Computed values

tetragonal SrAl₄C₂N₂ (P4₂/m, No. 84) was studied in r²SCAN, where its density equals 3.74 g/cm³, its energy above competing phases equals 31 meV/atom and its cohesive energy equals 5.37 eV/atom. Within r2SCAN+rVV10, monoclinic MgSb₂ (P2₁/c, No. 14) is found to have a density of 4.18 g/cm³, an energy above competing phases of 124 meV/atom and a cohesive energy of 2.62 eV/atom. orthorhombic Sc₅Hf₂N₇ (Immm, No. 71) was studied in GGA-PBEsol, where its density equals 7.22 g/cm³, its energy above competing phases equals 0 meV/atom and its states at Fermi level equals 0.16 per eV per atom. hexagonal LiBeSb (P6₃mc, No. 186) was studied in r2SCAN+rVV10, where its density equals 4.54 g/cm³, its energy above competing phases equals 14 meV/atom and its cohesive energy equals 3.09 eV/atom. Within r²SCAN, triclinic BaSr₃Sc₂Ga₂O₁₀ (P1, No. 1) is found to have a density of 5.03 g/cm³, an energy above competing phases of 8 meV/atom and a cohesive energy of 5.81 eV/atom. trigonal MoRe₃CN (P3m1, No. 156) was studied in r²SCAN, where its density equals 16.25 g/cm³, its energy above competing phases equals 59 meV/atom, its cohesive energy equals 6.95 eV/atom and its states at Fermi level equals 0.28 per eV per atom. Within r2SCAN+rVV10, LiSr6CoTa4O18 (P-3) is found to have a density of 7.18 g/cm³, an energy above competing phases of -3 meV/atom and a cohesive energy of 6.59 eV/atom. Within r2SCAN+rVV10, ZnGe4Se5 (R3m) is found to have a density of 5.36 g/cm³, an energy above competing phases of 75 meV/atom and a cohesive energy of 3.42 eV/atom. cubic Mn₄Fe (P2₁3, No. 198) was studied in r²SCAN, where its density equals 6.77 g/cm³, its energy above competing phases equals 51 meV/atom, its cohesive energy equals 3.47 eV/atom and its states at Fermi level equals 0.18 per eV per atom. Within r²SCAN, C14 WBe₂ (P6₃/mmc, No. 194) is found to have a density of 10.75 g/cm³, an energy above competing phases of -97 meV/atom, a cohesive energy of 5.51 eV/atom and a states at Fermi level of 0.31 per eV per atom. As measured, WBe2 (P63/mmc) has a density of 10.744 g/cm³ (X-ray density). rhombohedral Cu₄Zn₅Al (R3̄m, No. 166) was studied in r²SCAN, where its density equals 7.90 g/cm³, its cohesive energy equals 2.77 eV/atom and its states at Fermi level equals 0.193 per eV per atom. BiMnO3 (R3) was studied in r2SCAN+U, where its density equals 8.33 g/cm³ and its states at Fermi level equals 0.045 per eV per atom. In experiments on BiMnO3 (perovskite), the density is 8.43 g/cm³ (from unit-cell volume). Within r2SCAN+rVV10, AgZnPSe4 (I-4) is found to have a density of 4.94 g/cm³, an energy above competing phases of 21 meV/atom and a cohesive energy of 3.05 eV/atom. Within r²SCAN, orthorhombic LiPaO₃ (Cmcm, No. 63) is found to have a density of 8.25 g/cm³, an energy above competing phases of -35 meV/atom and a cohesive energy of 6.68 eV/atom. Within r²SCAN, monoclinic CsKPdC₂ (C2/m, No. 12) is found to have a density of 3.77 g/cm³, an energy above competing phases of 9 meV/atom and a cohesive energy of 4.22 eV/atom. rhombohedral InS₂ (R3m, No. 160) was studied in rev-vdW-DF2, where its density equals 4.58 g/cm³, its energy above competing phases equals 347 meV/atom and its states at Fermi level equals 0.84 per eV per atom.